Compound; Space group; Case; Method; Calculated smallest direct gap [eV]
C2H12Ga2N2; P21/c; at 0.5 GPa; HSE12s; 6.086